Calculated properties

r2SCAN gives orthorhombic La₅Ni₆Al₁₁ in Cmmm an average Bader charge of La of 1.27 e, an average Bader charge of Ni of -1.92 e and an average Bader charge of Al of 0.47 e.

r2SCAN predicts that orthorhombic Mg₅Zn₂In₄ in Pbam has an average Bader charge of Mg of 1.49 e, an average Bader charge of Zn of -1.46 e and an average Bader charge of In of -1.13 e.

r2SCAN gives Na2Zn2Si2O7 in Ama2 an average Bader charge of Na of 0.89 e, an average Bader charge of Zn of 1.33 e, an average Bader charge of Si of 3.31 e and an average Bader charge of O of -1.58 e.

r2SCAN gives monoclinic Pt₆BBi₂ in C2/m an average Bader charge of Pt of -0.40 e, an average Bader charge of B of 0.42 e and an average Bader charge of Bi of 0.98 e.